formula  space group  theory  elastic stiffness c33 [GPa]  elastic stiffness c44 [GPa]  ν (Hill average)  v_L (polycrystal) [km/s]  polycrystalline transverse sound velocity [km/s]  Debye temperature from elastic constants [K]
Y2P  P4/nmm  HSE  197.8  53.77  0.211  5.544  3.355  386.7
LuZnSn2  P4/nmm  GGA-PBEsol  105.2  31.43  0.294  3.581  1.935  230.9
Sr4Hg5La  P4/mmm  GGA-PBEsol  60.36  23.31  0.271  2.779  1.559  166.8
Zr4Nb5  P-3m1  GGA-PBEsol  216.6  30.15  0.368  4.782  2.187  273.4